## adsorbate-free Co (0001) facet, surface Co atom (bonded to 9 Co, and to Cl and Mo of the adsorbate; 0.3 Å above the adsorbate-free surface's top heavy atom) beside the adsorbed product of the step MoO2Cl* → MoO2* + Cl* (earlier: MoO2Cl2 dissociates at its bond to Cl), coverage 1.19 per nm²
r2SCAN ΔSCF on r2SCAN+rVV10 geometries results
remark: its lab check passed, but had no case like this; the product may have lower forms; about the mean of a spin-split line
Co 2p3/2 BE shift from the substrate signal: -0.13 eV
initial-state contribution to the Co 2p3/2 core-level shift relative to the substrate peak: -0.11 eV
final-state (screening) contribution to the Co 2p3/2 binding energy shift from the substrate line: -0.02 eV

## bare CoSi2(111), ending in a Si-Co-Si trilayer, surface Co atom (bonded to 7 Si, and to 2 C of the adsorbate; 0.4 Å below the adsorbate-free surface's top heavy atom; one of 3 alike) beside intact adsorbed benzene, coverage 0.91 per nm²
PBEsol ΔSCF on r2SCAN+rVV10 geometries results
remark: its lab check passed, but had no case like this
Co 2p3/2 BE shift from the substrate signal: 0.10 eV